Within r²SCAN, Fe on Si's site in zinc-blende SiGe in F-43m (an ordered alloy, net spin 4 μB at charge 0 and 5 μB at charge -1) (remark: the spin is unsure; depends on the cell's size; such values missed their lab check) is found to have a relaxation energy (charge 0, from the geometry of charge -1) of 0.02 eV, a Huang Rhys factor (charge 0, from the geometry of charge -1) of 1.2, an effective phonon energy (charge 0, along the 0/-1 configuration coordinate) of 18 meV, a relaxation energy (charge -1, from the geometry of charge 0) of 0.03 eV, a Huang Rhys factor (charge -1, from the geometry of charge 0) of 1.5 and an effective phonon energy (charge -1, along the 0/-1 configuration coordinate) of 19 meV.
PbTiO₃ perovskite ((001) film at +3% biaxial strain, space group Pmc21, pseudocubic axes a ≤ b, single domain at 0 K and fixed strain) was studied in GGA-PBEsol (remark: the same calculation in r2SCAN+rVV10 missed its lab check; functionals give different space groups; the cell is polar, so this may be a frozen ferroelectric's response), where its mean static permittivity equals 75.2, its static permittivity normal to the film equals 84.3, its static permittivity along a equals 70.6, its static permittivity along b equals 70.6 and its static permittivity along c equals 84.3.
Within DFT-LDA, α-PbO2-type TiO2 with 2 Zn for Ti and 2 O vacancies in 8 formula units (lowest-energy configuration found, zero stress) (remark: the same calculation in r2SCAN+rVV10 missed its lab check; the rutile cell is probably only metastable; the α-PbO2-type cell is probably only metastable; the α-PbO2-type cell is partly reconstructed; these methods wrongly put other TiO2 phases below rutile; the α-PbO2-type cell's phonons weren't tested) is found to have an energy relative to the rutile phase of -132.2 meV per formula unit.
Within r2SCAN+rVV10, one Li atom on free-standing monolayer 1T-PtSe2 with one Se vacancy in the upper face (remark: this method missed its lab check) is found to have a binding energy (at its deepest site, against the free atom, positive if bound) of 2.86 eV, an energy relative to the free atom (at the transition state for passing through) of -1.68 eV, an energy relative to bulk Li (at its deepest site) of -1.24 eV, an energy relative to bulk Li (at the transition state for passing through) of -0.06 eV, an energy relative to an adatom on the pristine sheet (at its deepest site) of -0.77 eV and an energy relative to an adatom on the pristine sheet (at the transition state for passing through) of 0.41 eV.
Ir self-diffusion along the Σ9 (114)[1-10] symmetric tilt grain boundary in fcc Ir was studied in GGA-PBEsol (remark: the same calculation in r2SCAN missed its lab check), where its formation energy of the Ir vacancy equals 1.37 eV and its formation energy of the Ir self-interstitial equals 2.55 eV.
the elementary step IrCl(CO)₂* → IrCl(CO)* + CO* on Si-terminated IrSi(011) (b < a < c setting) was studied in r2SCAN+rVV10//rev-vdW-DF2 (remark: this method puts whole depositions too far uphill), where its reaction energy (each species adsorbed separately) equals 0.25 eV.
The reaction O-HfCl3* + Me2NNH2 → O-HfCl2(NHNMe2)* + HCl (co-reactant's ligand exchange; following O-H* + HfCl4 → O-HfCl3* + HCl; the grafted Hf is bonded to one O and one OH of the surface) on α-cristobalite SiO₂(101) with 4.9 single Si-OH groups per nm² (A = 1.63 nm² per surface cell) was studied in transition-state theory on HSE06-D3(BJ)//r2SCAN+rVV10 (remark: r2SCAN+rVV10 missed its lab check on barriers; a barrierless path may exist; a lower path may exist; the products lie above the transition state; the saddle may be that of another motion), where its log10 of the rate of crossing the barrier in s⁻¹ (from the gas at 1 Torr, per free site, 200 °C) equals 3.0, its log10 of the rate of crossing the barrier in s⁻¹ (from the gas at 1 Torr, per free site, 300 °C) equals 2.7, its log10 of the rate of crossing the barrier in s⁻¹ (from the gas at 1 Torr, per free site, 400 °C) equals 2.5, its log10 of the rate constant of crossing the barrier in s⁻¹ (from the adsorbed state, 100 °C) equals 2.0, its log10 of the rate constant of crossing the barrier in s⁻¹ (from the adsorbed state, 200 °C) equals 4.6 and its log10 of the rate constant of crossing the barrier in s⁻¹ (from the adsorbed state, 300 °C) equals 6.3.
NHNH on Rh(211) was studied in rev-vdW-DF2, where its shortest bond from adsorbate N to surface Rh equals 2.06 Å, its N-H bond length within the adsorbate equals 1.03 Å and its N-N bond length within the adsorbate equals 1.40 Å.
Within GGA-PBEsol, Nb5 cluster on Ru(0001) (without surface reaction) (remark: the same calculation in r2SCAN+rVV10 missed its lab check) is found to have an energy of the heaped or upright form less the flat-lying form of 1.51 eV.
Within ωB97M-V//ωB97X-D3(BJ), the gas-phase dissociative ionization e⁻ + TaCl3(NEtMe) → TaCl3⁺ + NEtMe + 2 e⁻ (remark: not checked against measurements) is found to have a thermochemical threshold energy at 0 K of 11.42 eV.
V_O-mediated F_O diffusion in hafnia in Pca2₁, no. 29 (path: the lowest for long-range travel along one line, charge +3) was studied in GGA-PBEsol (remark: the pair may not be bound; a rival form or path lies close; not checked against measurements), where its lowest principal value of the saddle's elastic dipole less the ground state's orientation average (positive if it expands the crystal) equals -3.1 eV, its middle principal value of the saddle's elastic dipole less the ground state's orientation average (positive if it expands the crystal) equals -0.5 eV and its highest principal value of the saddle's elastic dipole less the ground state's orientation average (positive if it expands the crystal) equals 9.7 eV.
Within r2SCAN ΔSCF, a Ga atom (neighbours O at 1.83, 1.88 and 1.88 Å; H at 1.59 Å; nearest metal Zn at 3.05 Å; 1.59 Å from the defect) at an O vacancy holding one H (charge +1; as H on metal; the missing O was bonded to 2 Ga and 2 Zn; nearest metals Ga at 1.8 Å, Ga at 2.3 Å, Zn at 2.3 Å, Zn at 2.5 Å and Zn at 3.2 Å) in amorphous In-Ga-Zn-O (In:Ga:Zn = 1:3:6) (remark: not checked against measurements; a learned potential made the glass; without the cell's charged background, about 0.2 eV higher per unit of positive charge) is found to have a core-level Ga 2p binding-energy shift (relative to its element's mean in the defect-free film) of -0.03 eV.
niobium indium carbide MAX phase (DFT-r2SCAN optimised crystal structure) was studied in HSE, where its product ρλ of resistivity and mean free path (constant mean free path, along a) equals 12.9 ×10⁻¹⁶ Ω m², its product ρλ of resistivity and mean free path (constant mean free path, along c) equals 21.8 ×10⁻¹⁶ Ω m² and its product ρλ of resistivity and mean free path (constant mean free path, from the conductivity's mean over directions) equals 14.9 ×10⁻¹⁶ Ω m².
The Hᵢ–Oᵢ complex in diamond-cubic germanium in Fd3̄m, no. 227 (at the measured lattice, charge +1, C2 symmetry, local vibrational mode: the 2nd highest of 5, a bend or wag of H across its bond to O) was studied in HSE, where its harmonic wavenumber (64-site cell, one k-point) equals 1115 cm-1.
Within PBEsol + dilute-defect thermodynamics, palladium monosilicide in Pnma, no. 62 (0.2 atomic percent excess silicon) (remark: the same calculation in r2SCAN missed its lab check on diffusion in compounds) is found to have an effective activation energy at 300 °C of diffusion by the Pd vacancy, formation plus migration (along b) of 1.71 eV, an effective activation energy at 300 °C of diffusion by the Si vacancy, formation plus migration (along b) of 2.71 eV, an effective activation energy at 300 °C of diffusion by the Pd antisite-vacancy pair, formation plus migration (along b) of 5.87 eV, an effective activation energy at 300 °C of diffusion by the Pd interstitial, formation plus migration (along b) of 4.19 eV and an effective activation energy at 300 °C of diffusion by the Si interstitial, formation plus migration (along b) of 2.58 eV.
cyclo[CH(SiCl₂)CHCHCHCH]* → cyclo[CH(SiCl)CHCHCHCH]* + Cl* on Si-terminated PtSi(011) (b < a < c) was studied in optB88-vdW//rev-vdW-DF2 (remark: the same calculation in rev-vdW-DF2 missed its lab check), where its activation barrier from the adsorbed reactant equals 0.52 eV.
A Zn atom (bonded to 4 O; 3.09 Å from the defect) at interstitial H (charge +1; as a hydroxyl; nearest metals Zn at 2.3 Å, In at 2.7 Å, Zn at 2.7 Å, Zn at 2.8 Å and In at 2.8 Å) in amorphous In-Zn oxide (In:Zn = 1:3) was studied in HSE06 on r2SCAN geometries (remark: such values missed their lab check; a learned potential made the glass), where its quadrupole coupling C_Q of ⁶⁷Zn equals 26.8 MHz.
gaseous RhHF2 (name: difluorohydridorhodium) was studied in ωB97M-V//ωB97X-D3(BJ), where its ground-state spin multiplicity equals 3.
Within scalar-relativistic Hartree-Fock, an isolated S⁰–La⁰ atom pair (state: lowest found, energy reference: free atoms) (remark: not checked against measurements) is found to have an interaction energy (1.2 Å apart) of 78.62 eV, an interaction energy (1.3 Å apart) of 52.63 eV, an interaction energy (1.4 Å apart) of 34.90 eV, an interaction energy (1.5 Å apart) of 22.33 eV, an interaction energy (1.6 Å apart) of 13.61 eV and an interaction energy (1.8 Å apart) of 3.475 eV.
Within r²SCAN, an O atom (bonded to 2 In and 1 Ga; 3.08 Å from the defect) at an O vacancy holding one H (charge -1; as H on metal; the missing O was bonded to 3 In; nearest metals Ga at 1.6 Å, In at 2.1 Å, In at 2.1 Å, In at 2.2 Å and In at 3.9 Å) in amorphous In-Ga-Zn-O (In:Ga:Zn = 10:1:1) (remark: such values missed their lab check; a learned potential made the glass; it may ionize in a larger cell; metals trap two of the electrons, and in HSE06 such forms are almost never as stable as charge +1) is found to have a quadrupole coupling C_Q of ¹⁷O of 5.45 MHz and a field-gradient asymmetry η of 0.64.
cubic rocksalt (B1) GaN with zinc and titanium substituting 8.33% and 8.33% of the cations, respectively (σ = 0, single SQS configuration, Ga₄₀Zn₄Ti₄N₄₈) was studied in r2SCAN+rVV10, where its mean Bader charge of Ga equals 1.75 e, its mean Bader charge of Ti equals 2.10 e, its mean Bader charge of Zn equals 1.22 e and its mean Bader charge of N equals -1.74 e.
Within r2SCAN with semicore states, an O atom (bonded to 2 In and 1 Ga at 1.84 to 2.14 Å) in amorphous In-Ga-Zn oxide (In:Ga:Zn = 5:1:6) (defect-free, quenched sample 4) (remark: such values missed their lab check; a learned potential made the glass) is found to have a quadrupole coupling C_Q of ¹⁷O of 4.81 MHz.
Within PBE0-D3(BJ)//ωB97X-D3(BJ), the gas-phase dissociative electron attachment e⁻ + SiCpF → SiCp⁻ (rearranged) + F (remark: not checked against measurements; a ground state's spin is unsure) is found to have a thermochemical threshold energy at 0 K of 5.50 eV.
gaseous Si(CH3)3(OB(OSiH3)2) was studied in ωB97X-D3(BJ), where its dipole moment equals 1.12 D.
A free-standing 0.22 nm thick (0001) film of NbSi2 in P6222 (1 atomic layer) was studied in r²SCAN (remark: magnetic here, unlike the bulk, perhaps spuriously; another spin state competes), where its density of states at the Fermi level equals 1.16 states/(eV atom).
Within PBEsol on r2SCAN geometries, Ni on Al's site in Al3Sc in Pm-3m (rich limits set by the pure elements or spontaneous vacancies, ignoring other compounds) (remark: not checked against measurements) is found to have a solution energy (Al-rich, Ni from bulk Ni) of -0.25 eV and a solution energy (Sc-rich, Ni from bulk Ni) of -0.88 eV.
gaseous RhCp(NH3) (name: ammine(cyclopentadienyl)rhodium) was studied in ωB97M-V//ωB97X-D3(BJ) (remark: not checked against measurements), where its vertical ionization energy equals 5.93 eV and its adiabatic ionization energy equals 5.70 eV.
Within PBEsol (partly with r2SCAN force constants) + T-matrix, the Te_C defect in carbon in Fd3̄m, no. 227 (charge state +2) (remark: not checked against measurements; from a small supercell, whose images affect the defect strongly) is found to have a resonant phonon-scattering frequency of 6.4 THz.
Within RPBE at r2SCAN's lattice, B on Be's site next to Li on Be's site in wurtzite BeO in P63mc (charge 0, Cs symmetry) is found to have a bond length B-O (the shortest at the defect) of 1.459 Å and a mean distance from Li to 4 O neighbours (for the defect's Li) of 1.808 Å.
gaseous GaCl2(OH2)⁻ (singlet, in loosely held pieces, anion of: aquadichlorogallium) was studied in ωB97X-D3(BJ), where its zero-point energy equals 0.706 eV, its lowest harmonic wavenumber equals 17 cm-1 and its highest harmonic wavenumber equals 3805 cm-1.
a layer of adsorbed N atoms on Mo/Si-terminated tetragonal MoSi₂(110) (in-plane cell area 1.25 nm²) was studied in RPBE//rev-vdW-DF2 (remark: not checked against measurements; the surface itself rearranges; at best metastable in rev-vdW-DF2; lies above a mixture of thinner and denser layers in rev-vdW-DF2; may be far too high, as forms that rebuild the surface were set aside), where its mean formation energy per adsorbate (11.2 per nm², against N2(g)) equals 0.04 eV.
Within transition-state theory on rev-vdW-DF2//r2SCAN+rVV10, the etch step *AlCl2 + *Cl → AlCl3(g) (the Al is an adatom, and takes Cl from the terrace) on RuAl(110) with 6.0 Cl per square nanometre adsorbed on its terrace (surface area of 1.00 nm² per cell) (remark: not checked against measurements; its electronic state is in doubt; r2SCAN+rVV10's magnetism here may be an artefact; the products lie above the transition state) is found to have a log10 of the rate constant of crossing the barrier in s⁻¹ (25 °C) of 10.4, a log10 of the rate constant of crossing the barrier in s⁻¹ (250 °C) of 11.4 and a log10 of the rate constant of crossing the barrier in s⁻¹ (600 °C) of 11.9.